{"compound": "reaction Ru(dmbd)(CO)3* → Ru(CH3C(CH)C(CH2)CH3)(CO)3* + H* on Ru(0001) precovered with 7.5 H per nm²", "system": "1.59 nm² cell, dmbd: 2,3-dimethylbutadiene", "method": "optB88-vdW//rev-vdW-DF2", "remark": "the same calculation in rev-vdW-DF2 missed its lab check on clean surfaces' barriers; a ligand is bound by another atom than usual; DFT didn't follow the whole path", "activation barrier from the adsorbed reactant [eV]": 0.60}
{"compound": "reaction Ti(Cp)* → Ti(cyclo[CCHCHCHCH])* + H* on Al-terminated γ-TiAl(110)", "method": "RPBE//rev-vdW-DF2", "activation barrier from the adsorbed reactant [eV]": 2.06}
{"compound": "CH₃CH₂CH₂* → CH₃CHCH₂* + H* on the Si-terminated NbSi₂(10-12) surface", "method": "RPBE//rev-vdW-DF2", "activation barrier from the adsorbed reactant [eV]": 1.71}
{"compound": "CHCHNH* → CHCHN* + H* on the Si-terminated NiSi₂(111) surface", "method": "RPBE//rev-vdW-DF2", "activation barrier from the adsorbed reactant [eV]": 1.37}
{"compound": "CH₂NH₂* → CH₂* + NH₂* on Mo(110)", "method": "RPBE//rev-vdW-DF2", "activation barrier from the adsorbed reactant [eV]": 0.81}
{"compound": "formation of MoO(NH)Cl* and OH* from MoO(NH)(OH)Cl* on the Mo/N-terminated (001) facet of β-phase Mo₂N", "method": "optB88-vdW//rev-vdW-DF2", "remark": "the same calculation in rev-vdW-DF2 missed its lab check", "activation barrier from the adsorbed reactant [eV]": 0.95}
{"compound": "reaction SiF₃CH₃* → CH₃* + SiF₃* on Ru/Si-terminated CsCl-type RuSi(110)", "method": "rev-vdW-DF2", "remark": "this method missed its lab check; DFT didn't follow the whole path", "activation barrier from the adsorbed reactant [eV]": 1.21, "energy of the transition state relative to the gas-phase reactant [eV]": 0.93}
{"compound": "Cl elimination from adsorbed cyclo[CH(SiCl₂)CHCHCHCH] to adsorbed cyclo[CH(SiCl)CHCHCHCH] plus adsorbed Cl on the Si-terminated TaSi₂(10-12) surface", "method": "rev-vdW-DF2", "remark": "this method missed its lab check", "activation barrier from the adsorbed reactant [eV]": 0.32}
{"compound": "the reaction cyclo[CH(SiCl2)CHCHCHCH]* → (Cp)* + SiCl2* on Si-terminated C49-TiSi2(021) (axes a < c < b)", "method": "optB88-vdW//rev-vdW-DF2", "remark": "the same calculation in rev-vdW-DF2 missed its lab check", "activation barrier from the adsorbed reactant [eV]": 0.61}
{"compound": "the reaction Ti(N(CH3)2)N* → TiN* + N(CH3)2* on N/Ti-terminated TiN(100)", "method": "RPBE//rev-vdW-DF2", "activation barrier from the adsorbed reactant [eV]": 1.85}
{"compound": "bond scission in SiI₃CH₃* yielding SiI₂CH₃* + I* on hexagonal MoSi₂(10-11) terminated by Si atoms", "method": "RPBE//rev-vdW-DF2", "remark": "the surface itself rearranges; the reactant is unbound in this method, so this means little", "activation barrier from the adsorbed reactant [eV]": 0.63}
{"compound": "SiH₂(CH₃)₂* → SiH₂CH₃* + CH₃* on Cu(111)", "method": "r²SCAN+rVV10//rev-vdW-DF2", "remark": "the same calculation in rev-vdW-DF2 missed its lab check; only an estimate, as no saddle converged", "activation barrier from the adsorbed reactant [eV]": 1.01, "energy of the transition state relative to the gas-phase reactant [eV]": 0.18}
{"compound": "Cl elimination from adsorbed cyclo[C(CH₂CH₃)(SiCl₂)CHCHCHCH] to adsorbed cyclo[C(CH₂CH₃)(SiCl)CHCHCHCH] plus adsorbed Cl on the Si-terminated CoSi₂(111) surface", "method": "r²SCAN+rVV10//rev-vdW-DF2", "remark": "the same calculation in rev-vdW-DF2 missed its lab check", "activation barrier from the adsorbed reactant [eV]": 0.44}
{"compound": "the reaction Mo((CH3)3CN)2(N(CH3)2)2* → Mo((CH3)3CN)2(N(CH3)2)* + N(CH3)2* on Si-terminated Mo3Si(110)", "method": "RPBE//rev-vdW-DF2", "remark": "the barrier may be far too high, as the path may not begin at the reactant's lowest pose; the reactant is unbound in this method, so this means little", "activation barrier from the adsorbed reactant [eV]": 0.62}
{"compound": "CH₃CCHCCH(a) → CH₃CCHC(a) + CH(a), NiSi(111), Ni/Si termination", "method": "optB88-vdW//rev-vdW-DF2", "remark": "the same calculation in rev-vdW-DF2 missed its lab check", "activation barrier from the adsorbed reactant [eV]": 1.66}
{"compound": "CH₃CH(a) → CH₃(a) + CH(a), NiAl(110), Al/Ni termination", "method": "optB88-vdW//rev-vdW-DF2", "remark": "the same calculation in rev-vdW-DF2 missed its lab check", "activation barrier from the adsorbed reactant [eV]": 1.11}